Calculated properties

According to DFT (LDA), rhombohedral NaYIn2Br6 (space group R3) has an average volume per atom of 30.7 Å^3/atom.
At the DFT-PBEsol level, monoclinic Fe2Bi2O7 (space group C2/m) shows an average volume per atom of 15.5 Å^3/atom.